We ran transition-state theory on HSE06-D3(BJ)//r2SCAN+rVV10 on the reaction [CHO2]* + HfCp(NMe2)3 → NMe2* + [CHO2]Hf(C5H5)(NMe2)2 (HfCp(NMe2)3 = (cyclopentadienyl)tris(dimethylamido)hafnium) at a full inhibitor layer of HCOOH (bound by HCOOH + OH* → CHO2* + H2O; 4.1 per nm²) on amorphous SiO2 with 4.1 OH/nm² (1.45 nm² periodic slab, gas held at 10 Pa) (remark: not checked against measurements; one patch of a glass that a learned potential made; the slab has a lower form; with estimated vibrations) and found that its log10 of net reaction events per site per second at 150 °C, disregarding competing reactions is -19.1, its log10 of net reaction events per site per second at 250 °C, disregarding competing reactions is -16.6 and its log10 of net reaction events per site per second at 350 °C, disregarding competing reactions is -14.9.